At the r2SCAN+U level, Y18MnMo5O36 in No. 2 (remark: the magnetic order is undecided) shows a net moment of 0.12 μB per atom. According to HSE06 hybrid DFT, VMg<sub>2</sub>BiO<sub>6</sub> in #62 has a volume of 13.3 Å³ per atom. At the r2SCAN meta-GGA level, the (20-21) surface of Ni6Si2B in P-62m (no spin) shows a surface energy of 2.21 J/m². At the r2SCAN+rVV10 level, the (02-21) surface of Sc2TeS in R3m shows a surface energy of 1.08 J/m². According to DD-RSH-CAM with spin-orbit coupling, In<sub>2</sub>ZnGeN<sub>4</sub> in #31 has a calculated excess of the least direct gap over the band gap by DD-RSH-CAM of 0.00 eV. At the a calculation of effective masses (r2SCAN on HSE06's structure, without spin-orbit coupling) level, BeSiN<sub>2</sub> in #92 shows a holes' distance to the next band at their edge of 0.44 eV. According to r2SCAN meta-GGA, the Tc<sub>3</sub>W<sub>2</sub>(210) surface in #136 has a surface energy of 3.22 J/m². According to HSE06 hybrid DFT, Al<sub>2</sub>Mg<sub>2</sub>Te<sub>2</sub>Se<sub>3</sub> in #164 has a calculated least direct gap of 2.97 eV. According to r2SCAN, Reuss's bound at 300 K, Co<sub>2</sub>YSi<sub>2</sub> in #139 has a Reuss bulk modulus at 300 K by r2SCAN of 149.5 GPa. At the r2SCAN meta-GGA level, TiPt6Zn in P4/mmm shows a bulk modulus of 247 GPa. According to r2SCAN+U, NiMg<sub>4</sub>O<sub>5</sub> in #40 has a volume of 9.4 Å³ per atom. At the r2SCAN+rVV10 level, the V<sub>3</sub>Te<sub>2</sub>Br<sub>4</sub>(0001) surface in #164 shows a work function of 4.93 eV. According to r2SCAN meta-GGA, Bi<sub>2</sub>Co<sub>3</sub>Mn<sub>3</sub> in #187 has a calculated band gap of 0.00 eV. At the r2SCAN meta-GGA level, MgYSmLaO<sub>5</sub>Cl in #14 shows an energy of formation of -3.46 eV per atom. According to HSE06 hybrid DFT, MgBe2N2 in P-3m1 has a calculated least direct gap of 6.56 eV. At the r2SCAN meta-GGA level, Ni2RuTaRe2O11F in Amm2 shows a volume of 10.8 Å³ per atom. According to r2SCAN+U, CoNiO<sub>2</sub> in #166 has a bulk modulus of 203 GPa. At the r2SCAN meta-GGA level, Ti4Al2Bi in No. 129 shows a shear modulus of 43 GPa and a Young's modulus of 112 GPa. According to r2SCAN meta-GGA, aluminate sodalite Al<sub>6</sub>Ca<sub>4</sub>O<sub>12</sub>S has a net moment of 0.00 μB per atom. According to r2SCAN meta-GGA, Pt<sub>2</sub>Ni<sub>5</sub>Ge in #71 has a volume of 12.3 Å³ per atom. At the r2SCAN+U level, Ni<sub>16</sub>GdBa<sub>14</sub>KO<sub>32</sub> in #6 (remark: the magnetic order is undecided) shows a largest atomic moment of 6.87 μB, a magnetisation of 0.08 T and a lead of parallel spins over the best other order of 0.0 meV per magnetic atom. At the r2SCAN meta-GGA level, RbLiMn2As2 in P4/nmm shows a density of 4.34 g/cm³, an energy above competing phases of 6 meV/atom and a cohesive energy of 3.10 eV/atom. According to r2SCAN+rVV10, Gd(C<sub>2</sub>H<sub>3</sub>O<sub>2</sub>)<sub>2</sub>(HCO<sub>2</sub>)·2H<sub>2</sub>O in #11 has an energy of formation of -1.13 eV per atom. At the r2SCAN meta-GGA level, the (13-41) surface of Tb3Au3GeSb3 in R3c shows a surface energy of 0.89 J/m². At the r2SCAN meta-GGA level, KMg<sub>2</sub>RhSb<sub>3</sub>O<sub>12</sub>H in #2 shows an energy of formation of -1.78 eV per atom. According to r2SCAN meta-GGA, the GaTaZr<sub>2</sub>(331) surface in #225 has a surface energy of 1.80 J/m². According to r2SCAN+U, CaFeGeSb<sub>2</sub>P<sub>6</sub>O<sub>24</sub> in #146 has an energy of formation of -2.29 eV per atom. According to r2SCAN+rVV10, against HSE06's band edges, Sb on Te's site in LiMg2AlTe4 in I-42m has a defect's donor level, below the conduction-band bottom of 2.61 eV, a dopant acceptor level above the valence-band top of 1.37 eV and a defect's deepest level, from the nearer band edge of 1.37 eV. According to r2SCAN+U, Al<sub>2</sub>CuO<sub>4</sub> in #91 has a shear modulus of 91.7 GPa and a Young's modulus of 241 GPa. According to r2SCAN+rVV10, ScRbTe<sub>2</sub> in #140 has a bulk modulus of 20 GPa. At the r2SCANh level, Ga16Sn7SiO40 in Pmm2 shows a calculated band gap of 3.68 eV. According to r2SCAN meta-GGA, HfW2O6 in Pnma has a shear modulus of 87 GPa and a Young's modulus of 228 GPa.